Calculated properties

* tetragonal TiTa (P4/mmm, tetragonal), (101) surface, 10.3 Å film: HSE (remark: doubtful: it includes the strain energy of another functional's geometry) surface energy γ 2.46 J m-2
* FeCoPt2 (Cm), (010) surface, 4.0 Å film: EAM (force field) surface energy γ 2.85 J m-2
* Y2SnC (P63/mmc), (10-10) surface, 9.3 Å film: HSE (remark: doubtful: it includes the strain energy of another functional's geometry) surface energy γ 1.38 J m-2
* hexagonal Pd₃In (P6₃/mmc, hexagonal), (0001) surface, 9.1 Å film: MACE-MPA-0 (machine-learned potential) surface energy γ 1.17 J m-2
* monoclinic La₂PdAl₂ (C2/m, monoclinic), (110) surface, 8.4 Å film: r2SCAN+SOC (remark: doubtful: it includes the strain energy of another functional's geometry) surface energy γ 1.06 J m-2
* trigonal Li₂Nb₂Se₃S (P3m1, trigonal), (112̄0) surface, 8.6 Å film: r²SCAN surface energy γ 1.28 J m-2
* HgSnS (P21/m), (010) surface, 6.0 Å film: rMS-RPBEl (remark: doubtful: it includes the strain energy of another functional's geometry) surface energy γ 0.12 J m-2
* orthorhombic VHf₃NbC₅ (Imm2, orthorhombic), (010) surface, 4.5 Å film: rev-vdW-DF2 (remark: doubtful: it includes the strain energy of another functional's geometry) surface energy γ 2.15 J m-2
* LiSrBi (Pnma), (100) surface, 4.0 Å film: PET-OMat-S (machine-learned potential) (remark: doubtful: the cells may differ in a second way, such as a distortion that only some of them made, so their differences needn't come from the stated change) surface energy γ 0.47 J m-2
* orthorhombic TiAl₅ (Cmmm, orthorhombic), (010) surface, 12.5 Å film: LDA (remark: doubtful: it includes the strain energy of another functional's geometry) surface energy γ 1.09 J m-2
* monoclinic SrMg₂Bi₂ (C2/m, monoclinic), (110) surface, 9.0 Å film: r2SCAN+D4 surface energy γ 0.53 J m-2
* Sr2PdO3 (Immm), (001) surface, 12.7 Å film: PET-OMAD-S (machine-learned potential) surface energy γ 0.65 J m-2
* tetragonal Au₅Zn₄Al (P4/mmm, tetragonal), (110) surface, 8.9 Å film: HSE (remark: doubtful: it includes the strain energy of another functional's geometry) surface energy γ 0.75 J m-2
* tetragonal Sc₂RuIn (P4/mmm, tetragonal), (110) surface, 6.9 Å film: AM05 (remark: doubtful: it includes the strain energy of another functional's geometry) surface energy γ 1.68 J m-2
* rhombohedral Sc₄RhInGa₂ (R3̄m, rhombohedral), (112̄0) surface, 7.1 Å film: r²SCAN surface energy γ 1.16 J m-2
* hexagonal Pt₂AuCu (P6₃/mmc, hexagonal), (112̄0) surface, 5.5 Å film: EAM (force field) surface energy γ 1.98 J m-2